Computed values

- OH-terminated α-cristobalite SiO2(101) (single silanols, 4.9 OH/nm²), bis(ethylcyclopentadienyl)ruthenium adsorbed on a full inhibitor layer of (dimethylamino)trimethylsilane (bound by SiMe3(NMe2) + H* → SiC3H9* + C2H7N; 2.5 per nm²), 1.63 nm² cell, gas at 10 Pa: transition-state theory on rev-vdW-DF2//r²SCAN+rVV10 (remark: not checked against measurements; with estimated vibrations) base-10 logarithm of the equilibrium fractional coverage of the intact adsorbate at 250 °C, without reactions -9.9
- amorphous Si3N4, surface groups: 4.3 NH2/nm² + 4.3 NH/nm², tris(acetylacetonato)ruthenium adsorbed, 2.33 nm² cell, gas at 10 Pa: transition-state theory on r²SCAN+rVV10 (remark: not checked against measurements; one patch of a glass that a learned potential made; the slab has a lower form) base-10 logarithm of the equilibrium fractional coverage of the intact adsorbate at 250 °C, without reactions -5.9